* orthorhombic TiWNb2O8 (space group Cmmm): DFT-PBEsol DOS within ~0.4 eV of E_F 0.483 states/eV per atom, polycrystalline shear modulus in the Voigt-Reuss-Hill approximation 102.2 GPa, Young's modulus (Voigt–Reuss–Hill average) 270.7 GPa, Hill-averaged Poisson ratio 0.324, longitudinal wave speed c_L in a polycrystal 7.636 km s⁻¹, S-wave velocity of the polycrystalline material 3.896 km s⁻¹
* tetragonal AlIrNbLi (space group P-42m), biaxially strained by -1.6% in the (100) plane: r2SCAN+SOC DOS within ~0.4 eV of E_F 0.181 states/eV per atom
* tetragonal Ta4Nb2Zr2SiGe3 (space group I4mm), uniaxial ε_[001] = +1.6%, ε_⊥ = 0: DFT-PBEsol DOS within ~0.4 eV of E_F 0.455 states/eV per atom, elastic strain energy 4.771 meV/atom, longitudinal stress in uniaxial tension (+) or compression (−) 5.529 GPa
* tetragonal CuPt12Re3 (space group P4/mmm), +4.5% shear, axes [001] and [100]: r2SCAN-L DOS within ~0.4 eV of E_F 1.160 states/eV per atom
* tetragonal PdUSb2 (space group P4/nmm): HSE12s DOS within ~0.4 eV of E_F 0.364 states/eV per atom, largest atomic spin magnetic moment 1.986 μB
* Mn2Pd12BiSb (space group I4/mmm), no spin: DFT (r2SCAN) DOS within ~0.4 eV of E_F 1.307 states/eV per atom, energy difference ΔE with respect to the ferromagnetically initialised state 3263 meV per Mn atom
* orthorhombic PbSnFe (space group Ima2), spins antiparallel between neighbouring (001) planes: HISS DOS within ~0.4 eV of E_F 0.353 states/eV per atom, largest atomic spin magnetic moment 3.110 μB, ΔE relative to the FM-initialized calculation 6.69 meV per Fe atom
* tetragonal Al3Mo4W (space group I4/mcm), cell parameters taken from WMo4Si3: DFT-PBEsol DOS within ~0.4 eV of E_F 0.529 states/eV per atom
* monoclinic PtVS2Se2 (space group Pm): r2SCAN+SOC DOS within ~0.4 eV of E_F 0.328 states/eV per atom, largest atomic spin magnetic moment 1.423 μB, maximum magnitude of the site-projected orbital moment 0.024 μB
* Y4SnPTe2 (space group Cmmm), P2/m order with 62% unlike pairs: HSEsol DOS within ~0.4 eV of E_F 0.294 states/eV per atom
* trigonal MoTaSi2C4 (space group P3m1), P3m1-type order, 10% pairs of dissimilar atoms: revTPSS DOS within ~0.4 eV of E_F 0.373 states/eV per atom
* rhombohedral Pd3CoIr4Sr8 (space group R3m): DFT (LDA) DOS within ~0.4 eV of E_F 0.751 states/eV per atom, near-E_F spin polarization -19.66 %, largest atomic spin magnetic moment 1.260 μB
* W2C (space group Pnma): AM05 DOS within ~0.4 eV of E_F 0.458 states/eV per atom
* orthorhombic GaIn5N3Sb3 (space group Pmm2): DFT-PBEsol DOS within ~0.4 eV of E_F 0.358 states/eV per atom
* monoclinic GaVAg2O4 (space group C2/m): DFT-PBEsol DOS within ~0.4 eV of E_F 0.371 states/eV per atom, largest atomic spin magnetic moment 1.476 μB
* orthorhombic SnPbPt2 (space group Fdd2): DFT (r2SCAN) DOS within ~0.4 eV of E_F 0.407 states/eV per atom, polycrystalline shear modulus in the Voigt-Reuss-Hill approximation 39.39 GPa, Young's modulus (Voigt–Reuss–Hill average) 106.8 GPa, Hill-averaged Poisson ratio 0.356, longitudinal wave speed c_L in a polycrystal 3.555 km s⁻¹, S-wave velocity of the polycrystalline material 1.680 km s⁻¹